DFT results

## diamond cubic Si (space group Fd-3m), Co on Si's site, charge -1, spin 1, about Cs symmetry, nucleus: Si with 4 Si at 2.33 to 2.36 Å, 3.89 Å from the atom with the most spin, mean of 4 alike
HSE06 results
remark: the isotropic part lacks core polarization
²⁹Si principal hyperfine coupling constant (smallest in magnitude): -6.74 MHz
²⁹Si A-tensor principal component of second-largest magnitude: -7.03 MHz
²⁹Si HF tensor principal value A_ii (largest in magnitude): -9.94 MHz

## beta-N4Si3, C_Si-O_N pair, charge 0, spin 1/2, on the N site with 3 Si at a mean 1.73 Å, about Cs symmetry, nucleus: Si with 4 N at 1.73 to 1.78 Å, 2.9 Å from the atom with the most spin, mean of 2 alike
HSE06 results
remark: the isotropic part lacks core polarization
²⁹Si principal hyperfine coupling constant (smallest in magnitude): -39.9 MHz
²⁹Si A-tensor principal component of second-largest magnitude: -40.9 MHz
²⁹Si HF tensor principal value A_ii (largest in magnitude): -49.7 MHz